DFT results

When LiSbF6 in No. 148 is calculated with HSE06@PBE, the calculated VBM–CBM gap is 7.51 eV.

We ran r2SCAN on SiO2 in No. 181 (biaxially strained by -2.4% in the (0001) plane) (remark: doubtful) and found that its directional harmonic mean hole mass ⟨1/m_h*⟩⁻¹ is 2.201 m_0.

When Ta4MnS8 in P63/mmc is calculated with MACE-MPA-0 (machine-learned potential) (remark: not the ground state), the atomic volume is 18.4 Å³/atom.

We ran PBE+D3 on CdHgZnTe3 in No. 156 (ε = +1.6% along [11-20], all other strain components zero) (remark: doubtful: the gap is so narrow that the bands may be crossed or inverted) and found that its calculated smallest direct gap is 0.140 eV.

When Li2CdSnS4 in Pmn21 (+3.6% biaxial strain in the (001) plane) is calculated with r2SCAN, the static dielectric constant ε_0 is 8.0.

We ran PBE+D3(BJ) on TiSTe in No. 156 (using the WSTe cell parameters) (remark: doubtful) and found that its average DOS within approximately ±0.4 eV of the Fermi level is 0.789 states/eV per atom.

Measurements on Pt (Fm-3m) find a C44 of 76.5 GPa (fcc). When face-centered cubic Pt is calculated with PBE, the C44 is 63.34 GPa.

Measurements on SiC (phase not stated) find a hole mass of 1 m_e. When 2H-SiC in P63mc is calculated with SCAN, the directional harmonic mean hole mass ⟨1/m_h*⟩⁻¹ is 0.686 m_0.

When CuPt-ordered GaAlAs2 in No. 160 is calculated with PBEsol, the atomic volume is 23.3 Å³/atom.

We ran PBE on Sn2SeTe in R-3m (on the lattice of Pb2SeTe) (remark: doubtful: the gap is so narrow that the bands may be crossed or inverted) and found that its calculated smallest direct gap is 0.034 eV.

We ran GFN1-xTB (tight binding) on WMoS2Se2 in No. 187 (under uniaxial strain of +2% in the [1-100] direction) and found that its lowest Γ-point phonon frequency excluding acoustic modes (imaginary reported as negative) is 19.88 cm-1.

We ran PBE on Ga3Al3Sb3Bi2As in No. 8 (under an applied pressure of 4.5 GPa) and found that its atomic volume is 27.5 Å³/atom.